| crystal | symmetry | case | functional | remark | result |
|---|---|---|---|---|---|
| 4H-silicon carbide | - | C_Si–V_Si center, 4H polytype, charge -1, spin 3/2, on the hexagonal site of Si and the quasi-cubic site of Si, about Cs symmetry, nucleus: Si with 4 C at 1.84 to 1.93 Å, 3.52 Å from the atom with the most spin, mean of 2 alike | r2SCAN on HSE06 geometries | - | Voronoi atomic spin population ρ 0.010 electrons |
| amorphous Si3N4 with 4.3 NH2 and 4.3 NH per nm² | - | dicarbonyl(methylcyclopentadienyl)(nitrosyl)molybdenum adsorbed on a full inhibitor layer of acetylacetone (enol) (bound by Hacac + NH2* → C5H7O2* + NH3; 3.4 per nm²), 1.16 nm² cell | rev-vdW-DF2//r2SCAN+rVV10 | not checked against measurements; one patch of a glass that a learned potential made; the slab has a lower form | E_ads of the molecule (negative = bound) -0.56 eV |
| the gas-phase dissociative electron attachment e⁻ + Mo(CO)4(CNMe) → Mo(CO)3(CNMe)⁻ + CO | - | CNMe: methyl isocyanide | ωB97M-V//ωB97X-D3(BJ) | not checked against measurements | 0 K thermochemical threshold energy 0.45 eV |
| a free-standing (201) film of 12 cation layers cut from antipolar orthorhombic (Pbca) HfO2 | - | indexed on a 10.0 × 5.2 × 5.0 Å cell, bare | r2SCAN+rVV10 | not checked against measurements | mean surface M–(μ_2-O) bond distance 2.05 Å; average Bader charge of 2-fold coordinated surface O -1.32 e; mean surface M–(μ_3-O) bond distance 2.12 Å; average Bader charge of 3-fold coordinated surface O -1.31 e |
| (OH + H)/Si(100)-(2×1) (one pair per dimer, all OH on one side of the row) | - | Cl atom (in Cl3Hf; bonded to Hf; one of 3 alike) of the adsorbed product of the step O-H* + HfCl4 → O-HfCl3* + HCl, coverage 0.85 per nm² | r2SCAN on r2SCAN+rVV10 geometries | the product may have lower forms | net Bader charge of the chlorine atom in the ground state -0.64 e; Bader charge on core-ionised Cl, counting the hole's positive charge 0.09 e; ΔN_Bader of the adsorbate (core-hole state minus ground state, overestimates charge transfer) 0.17; range of initial-state Cl 2p3/2 core-level shifts among like atoms (max − min) 0.23 eV |
| clean Ru(0001) | - | Cl atom (in CH3AlCl; bonded to Al, and to Ru of the surface) of reacted AlMeCl2 (split into CH3AlCl (on Ru) and Cl (on Ru)), coverage 0.99 per nm² | r2SCAN+rVV10 | other products may be lower | chlorine–aluminum bond length 2.31 Å; Cl–Ru bond length to the surface 2.47 Å; height above the topmost non-hydrogen atom of the adsorbate-free surface 2.5 Å |
| dissociative ionization of gas-phase VOCl2 by electron impact to give VOCl⁺ + Cl + 2e⁻ | - | - | PBE0-D3(BJ)//ωB97X-D3(BJ) | not checked against measurements | 0 K thermochemical threshold energy 12.85 eV |
| H_O (one H on an O site) in amorphous In-Ga-Zn oxide with In:Ga:Zn = 3:2:1 | - | mean over sites | r2SCAN + transition-state theory | a learned potential made the glass; not checked against measurements; in r2SCAN it would probably ionise first at some sites | log10 of the rate in Hz at 100 °C for the lowest-barrier hop that takes H off a metal and into a hydroxyl, charge +1 -2.5; log10 of the rate in Hz at 250 °C for the lowest-barrier hop that takes H off a metal and into a hydroxyl, charge +1 2.0; log10 of the rate in Hz at 400 °C for the lowest-barrier hop that takes H off a metal and into a hydroxyl, charge +1 4.5 |
| H at an interstitial site in amorphous In-Ga-Zn oxide (In:Ga:Zn = 1:1:2 at. ratio) | - | 162-atom sample no. 7, Fermi level at the conduction band minimum, against ½H2 | HSE06 | a learned potential made the glass; not checked against measurements | defect formation energy at the lowest-energy site (q = -1, only the hydride counted for q = -1) 0.54 eV |
| an extra Ru atom in hydrogenated amorphous silicon carbonitride (SiCN:H) with 21% H | - | charge -1, mean over cells' lowest sites | r2SCAN | this method missed its lab check; the glass is a bond-switching model; the guest binds to a flaw of the glass in some cells | distance from Ru to its nearest neighbor 1.70 Å |
| arsenic triselenide (As2Se3) | C2/m | B_Se center, on the 4i site with 3 As neighbours at a mean 2.59 Å | DD-RSH-CAM | this charge state isn't settled | d_min(B–Se), q = +1 1.90 Å; off-center displacement of B (charge state +1) 0.45 Å; d_min(B–Se), q = -2 1.94 Å; off-center displacement of B (charge state -2) 0.43 Å |
| the gas-phase reaction SiH3F → SiH2F + H | - | - | a collision-limit estimate on CCSD(T)//PBE0-D3(BJ) | not checked against measurements | upper-limit estimate of log10(k_∞ / s⁻¹) at T = 200 °C -26.4; upper-limit estimate of log10(k_∞ / s⁻¹) at T = 300 °C -18.7; upper-limit estimate of log10(k_∞ / s⁻¹) at T = 400 °C -13.4 |
| 4H-SiC with a nitrided SiO2 dielectric on its polar faces | - | Si atom (bonded to 2 O at 1.61 to 1.82 Å and 2 N at 1.71 to 1.73 Å; 2.4 Å from the defect's centre; 1.6 Å into the amorphous SiO2 from the interface at the Si face (0001) of 4H-SiC) at an O vacancy (charge +2; 3.0 Å into the amorphous SiO2 from the interface at the Si face (0001) of 4H-SiC) in a stack | HSE06 | one small model of the interface | silicon partial atomic charge (IAO scheme, ground state) 1.65 e |
| gas-phase reaction MoO2Br2 + SiH(OSiH3)3 → Mo(OSi(OSiH3)3)(OH)Br2 | - | second reactant: a molecular model of a hydride; surface modeled: silica | transition-state theory with Eckart tunneling on PW6B95-D3(BJ)//ωB97X-D3(BJ) | not checked against measurements; needs a change of spin, so may be far slower | log10 of the high-pressure rate constant k_∞ (cm³ molecule⁻¹ s⁻¹) on the singlet potential energy surface at T = 100 °C -39.0; log10 of the high-pressure rate constant k_∞ (cm³ molecule⁻¹ s⁻¹) on the singlet potential energy surface at T = 200 °C -34.2; log10 of the high-pressure rate constant k_∞ (cm³ molecule⁻¹ s⁻¹) on the singlet potential energy surface at T = 300 °C -31.0; log10 of the high-pressure rate constant k_∞ (cm³ molecule⁻¹ s⁻¹) on the singlet potential energy surface at T = 400 °C -28.8 |
| gaseous NiClBr | - | name: bromochloronickel | B2GP-PLYP-D3(BJ)//ωB97X-D3(BJ) | not checked against measurements; not a one-electron transition, so may not be a spectrum's first strong band | vertical electron affinity 3.46 eV; E(neutral) − E(anion) at the anion's equilibrium geometry 3.60 eV |
| alpha-quartz silica | P3221 | P_Si–V_Si center, charge -3, atom: P with 4 O at 1.46 to 1.60 Å, part of the defect | HSE06 ΔSCF on r2SCAN geometries | such values missed their lab check, which had only other elements; an unsure alignment | P 2p core-level shift with respect to P_Si in the +1 charge state -4.48 eV |
| pre-reactive complex of the abstraction InCl3 + SiH3 → InCl2 + SiH3Cl in the gas phase | - | doublet | PW6B95-D3(BJ)//ωB97X-D3(BJ) | not checked against measurements | ΔH_298 with respect to the isolated reactants -49.3 kJ mol⁻¹ |
| reaction TiCpCl3* + SiH3* → TiCpCl2* + SiH3Cl* on Si-terminated C54-TiSi2(111) | - | - | r2SCAN+rVV10//rev-vdW-DF2 | this method puts whole depositions too far uphill; a pose with a barely broken bond is lower | ΔE of reaction with adsorbates at infinite separation 0.12 eV |
| free pair of neutral barium and tungsten atoms | - | lowest electronic state found, spin-unrestricted | scalar-relativistic r2SCAN | - | ⟨S²⟩ at 0.9 Å 0.00; ⟨S²⟩ at 1 Å 0.00; ⟨S²⟩ at 1.1 Å 0.00; ⟨S²⟩ at 1.2 Å 2.01; ⟨S²⟩ at 1.3 Å 2.01; ⟨S²⟩ at 1.4 Å 2.01 |
| bare MgO(100) | - | C atom (bonded to H and 2 O, and to O of the surface) of intact adsorbed HCOOH, coverage 0.71 per nm² | PBEsol ΔSCF on r2SCAN+rVV10 geometries | not checked against measurements; at best metastable, as a reacted form is lower | C 1s core-level shift relative to C bonded to H and 2 O in gas-phase HCOOH -2.47 eV |
| an isolated pair of neutral V and Xe atoms | - | lowest electronic state found, spin-unrestricted | scalar-relativistic r2SCAN | - | ⟨S²⟩ at 1.3 Å 8.77; ⟨S²⟩ at 1.4 Å 8.78; ⟨S²⟩ at 1.5 Å 8.78; ⟨S²⟩ at 1.6 Å 8.77; ⟨S²⟩ at 1.8 Å 8.76; ⟨S²⟩ at 2 Å 8.76 |
| gaseous Fe(CO)3(CNMe) | - | name: tricarbonyl(methyl isocyanide)iron | r2SCAN-D4//ωB97X-D3(BJ) | not checked against measurements | E(neutral) − E(anion) at the anion's equilibrium geometry 2.80 eV |
| trifluoroacetylacetone (enol) adsorbed on bare Mo(110) | - | coverage 0.89 per nm², intact | rev-vdW-DF2 | the same calculation in r2SCAN+rVV10 missed its lab check | adsorption energy, defined as E(adsorbate/surface) − E(surface) − E(free adsorbate) -2.79 eV |
| the gas-phase dissociative ionization e⁻ + SeCl(NMe2) → Se(NMe2)⁺ + Cl + 2 e⁻ | - | - | PBE0-D3(BJ)//ωB97X-D3(BJ) | not checked against measurements | 0 K thermochemical threshold energy 10.37 eV |